Simulation summary

With transition-state theory on HSE06-D3(BJ)//r2SCAN+rVV10, we obtain for the etch step (*Ge)3GeCl + MeOH(g) → (*Ge)3Ge(OCH3) + HCl(g) (MeOH replacing Cl) on (111)-oriented germanium in which every top surface atom carries one Cl atom (1.25 nm² cell) (remark: r2SCAN+rVV10 missed its lab check on barriers) a log10 of the rate of crossing the barrier in s⁻¹ (from the gas at 1 Torr, per free site, 25 °C) of -18.2, a log10 of the rate of crossing the barrier in s⁻¹ (from the gas at 1 Torr, per free site, 250 °C) of -10.3, a log10 of the rate of crossing the barrier in s⁻¹ (from the gas at 1 Torr, per free site, 600 °C) of -5.9, a log10 of the rate constant of crossing the barrier in s⁻¹ (from the adsorbed state, 25 °C) of -10.9 and a log10 of the rate constant of crossing the barrier in s⁻¹ (from the adsorbed state, 250 °C) of -2.1.
With transition-state theory on RPBE//r2SCAN+rVV10, we obtain for the etch step (*O)Si(OH)3 + H2O(g) → *OH + Si(OH)4(g) (H2O breaking the last Si-O back bond; once the site has reacted with 2 H2O) on amorphous SiO2 surface bearing 4.1 OH per square nanometer (at the Si that starts bonded to O at 1.62, O at 1.63, O at 1.63 and O at 1.63 Å, whose 1.63 Å bond breaks, 1.45 nm² cell) (remark: r2SCAN+rVV10 missed its lab check on barriers; a higher saddle may lie on the way; one patch of a glass that a learned potential made; one site of one small amorphous model; the surface is metastable, as it has a lower form) a log10 of the rate of crossing the barrier in s⁻¹ (from the gas at 1 Torr, per free site, 25 °C) of -24.9, a log10 of the rate of crossing the barrier in s⁻¹ (from the gas at 1 Torr, per free site, 250 °C) of -13.6, a log10 of the rate of crossing the barrier in s⁻¹ (from the gas at 1 Torr, per free site, 600 °C) of -7.5, a log10 of the rate constant of crossing the barrier in s⁻¹ (from the adsorbed state, 25 °C) of -18.1 and a log10 of the rate constant of crossing the barrier in s⁻¹ (from the adsorbed state, 250 °C) of -5.3.
With transition-state theory on r2SCAN+rVV10, we obtain for the etch step (*Si)3Si• + HBr(g) → (*Si)3SiBr + H(g) (the dangling bond taking Br from HBr) on Si(111) with a full layer of F, one on each top Si atom (1.15 nm² cell) (remark: this method missed its lab check on barriers; semilocal DFT tends to lower or remove radicals' barriers) a log10 of the rate of crossing the barrier in s⁻¹ (from the gas at 1 Torr, per free site, 25 °C) of 0.2, a log10 of the rate of crossing the barrier in s⁻¹ (from the gas at 1 Torr, per free site, 250 °C) of 1.9, a log10 of the rate of crossing the barrier in s⁻¹ (from the gas at 1 Torr, per free site, 600 °C) of 3.0, a log10 of the rate constant of crossing the barrier in s⁻¹ (from the adsorbed state, 25 °C) of 5.6, a log10 of the rate constant of crossing the barrier in s⁻¹ (from the adsorbed state, 250 °C) of 8.9 and a log10 of the rate constant of crossing the barrier in s⁻¹ (from the adsorbed state, 600 °C) of 10.7.
With transition-state theory on rev-vdW-DF2//r2SCAN+rVV10, we obtain for the etch step (*Ge)(*Si)SiCl2 + HCl(g) → (*Ge)SiCl3 + *SiH (HCl breaking the Si-Si back bond; once the site has reacted with 1 Cl2) on Si0.5Ge0.5(100) 2×1 with a single Cl bonded to each dimer atom (1.22 nm² cell) (remark: r2SCAN+rVV10 missed its lab check on barriers; includes the strain of a crowded layer; one random arrangement of the alloy) a log10 of the rate of crossing the barrier in s⁻¹ (from the gas at 1 Torr, per free site, 25 °C) of -21.9, a log10 of the rate of crossing the barrier in s⁻¹ (from the gas at 1 Torr, per free site, 250 °C) of -11.5, a log10 of the rate of crossing the barrier in s⁻¹ (from the gas at 1 Torr, per free site, 600 °C) of -5.8 and a log10 of the rate constant of crossing the barrier in s⁻¹ (from the adsorbed state, 25 °C) of -15.1.
Calculations on the reaction C2H2(g) → C2H2* (addition to dangling bonds; one C atom bonds to each site) at an atom of a step's edge and a top atom bonded to it (bare C and bare Si) on 4H-polytype SiC, (0001) surface with bilayer steps, remaining dangling bonds terminated by H (2.62 nm² cell) with transition-state theory on HSE06-D3(BJ)//r2SCAN+rVV10 (remark: r2SCAN+rVV10 missed its lab check on barriers) yield a log10 of the rate of crossing the barrier in s⁻¹ (from the gas at 1 Torr, per free site, 1100 °C) of 4.7, a log10 of the rate of crossing the barrier in s⁻¹ (from the gas at 1 Torr, per free site, 1350 °C) of 4.5, a log10 of the rate of crossing the barrier in s⁻¹ (from the gas at 1 Torr, per free site, 1600 °C) of 4.3, a log10 of the rate constant of crossing the barrier in s⁻¹ (from the adsorbed state, 1100 °C) of 11.9, a log10 of the rate constant of crossing the barrier in s⁻¹ (from the adsorbed state, 1350 °C) of 12.0 and a log10 of the rate constant of crossing the barrier in s⁻¹ (from the adsorbed state, 1600 °C) of 12.0.